r²SCAN molecular dynamics run on bare tetragonal SrTiO3(001), SrO-ended, recoil ejection of O from the surface, kick along the outward normal to the O atom, which has 1 O-Ti and 4 O-Sr bonds to the surface and is outermost, 1.21 nm² cell at 0 K, one trajectory after a recoil of 10.05 eV (remark: the fragment may still share charge with the slab where its flight was stopped) finished: mag. moment on the O (atomic spheres, 4.98 fs) = 0.00 μB, mag. moment on the O (atomic spheres, 10.36 fs) = 0.00 μB, mag. moment on the O (atomic spheres, 15.29 fs) = 0.00 μB, mag. moment on the O (atomic spheres, 21.96 fs) = 0.57 μB, mag. moment on the O (atomic spheres, 29.52 fs) = 0.82 μB, mag. moment on the O (atomic spheres, 36.47 fs) = 0.88 μB
r²SCAN molecular dynamics run on rearranged form of bare monoclinic HfO2(001), recoil ejection of O from the surface, kick along the outward normal to the O atom, which has 3 O-Hf bonds to the surface and lies 1.59 Å below the highest atom, 1.06 nm² cell at 0 K, one trajectory after a recoil of 12.32 eV finished: mag. moment on the O (atomic spheres, 4.47 fs) = 0.00 μB, mag. moment on the O (atomic spheres, 9.2 fs) = 0.00 μB, mag. moment on the O (atomic spheres, 13.49 fs) = 0.00 μB, mag. moment on the O (atomic spheres, 19.48 fs) = 0.67 μB, mag. moment on the O (atomic spheres, 26.45 fs) = 0.92 μB, mag. moment on the O (atomic spheres, 33.08 fs) = 1.01 μB